Computed values

crystal & space group & system & functional & result \\
\hline
InGa$_{3}$N$_{4}$ & Pm & - & GGA-PBEsol & lowest zone-center optical phonon frequency (negative if imaginary) 102.5 cm⁻¹ \\
V$_{3}$Mo$_{2}$ & R$\bar{3}$m & -1.5% uniaxial strain along [0001] & r²SCAN+SOC & computed E$_{gap}$ 0.0 eV \\
TaFeCoPb & F-43m & - & r²SCAN & net magnetization 0.5 Bohr magnetons per atom \\
In4AlN2Sb3 & R3m & - & GGA-PBEsol & volume per atom 25 Å^3/atom \\